formula, space group, method, magnetocrystalline anisotropy constant [MJ/m³], magnetic anisotropy energy (MAE) [meV per magnetic atom]
Mn2As (dimanganese arsenide), "P4/nmm, No. 129", r2SCAN+SOC, -0.32, -0.047